Calculated properties

revTPSS gives PbBi2S4 in Pnma an elastic constant C33 of 83.9 GPa, an elastic constant C44 of 38.2 GPa and an elastic constant C66 of 27.1 GPa.